Calculated properties

DFT (PBE) run on Co1 Mn6 Pt5 [Pmmm, orthorhombic] (remark: doubtful) finished: formation energy = -0.28 eV per atom
DFT (PBE) run on Re1 Se4 Ti1 [P-6m2, hexagonal] (remark: doubtful: it includes the strain energy of another functional's geometry) finished: formation energy = -0.56 eV per atom
DFT (PBEsol) run on Fe2 O6 Sr1 Zr1 [P4/mmm, tetragonal] (remark: doubtful: it includes the strain energy of another functional's geometry) finished: formation energy = -2.09 eV per atom
PBE+D3 run on Al1 B1 N1 P1 [P-6m2, hexagonal] finished: formation energy = -0.49 eV per atom
DFT (PBE) run on Cs5SrCaP3 [I-4m2] finished: formation energy = -0.43 eV per atom
r2SCAN meta-GGA run on In4 O10 Si1 Sn1 [Amm2, orthorhombic] finished: formation energy = -1.93 eV per atom
PET-OMat-S+D3(BJ) (machine-learned potential) run on Al2 As1 Ga2 P1 Sb2 [Pm, monoclinic] finished: formation energy = -0.19 eV per atom
DFT (PBE) run on rutile WO2 [P42/mnm, tetragonal] finished: formation energy = -1.85 eV per atom [experiment: WO2 (P21/c): formation enthalpy = -589.9 kJ/mol (298 K)]
DFT (PBE) run on In7P5As2 [C2], C2 order with 48% unlike pairs (remark: doubtful: it includes the strain energy of another functional's geometry) finished: formation energy = -0.25 eV per atom
r2SCAN meta-GGA run on Fe1 Ni1 O4 Pd2 [C2/m, monoclinic] (remark: doubtful: it includes the strain energy of another functional's geometry) finished: formation energy = -0.98 eV per atom
PBE+D3(BJ) run on Mo2 S7 Se1 W2 [Cm, monoclinic] finished: formation energy = -0.94 eV per atom
PBE+D3(BJ) run on Nb2Sn2S3Se5 [P3m1] finished: formation energy = -0.53 eV per atom